With r2SCAN + SOC, we obtain for strontium dichromate (SrCr2O7) [P42/nmc, tetragonal] a valence-band spin splitting of 0.00 meV, an α (VB spin splitting) of 0.00 eV Å, a conduction band spin-splitting energy of 0.00 meV and a SOC-induced spin-splitting parameter α (conduction band) of 0.00 eV Å.